According to r2SCAN+rVV10, ScCuGe (scandium copper germanide) (P$\bar{6}$2m) has a formation energy of -0.72 eV/atom.